formula & space group & system & theory & result \\
\hline
SbB2N3 & C2/m & - & DFT-HSE06 & calculated band gap 1.2 eV \\
monoclinic PtPdGe₂ & P2₁/m & -3% uniaxial strain along [010] & DFT-PBEsol & density of states within about 0.2 eV of the Fermi level 0.257 states/eV per atom; energy relative to the unstrained cell 4.026 meV/atom; uniaxial stress, positive in tension -2.434 GPa \\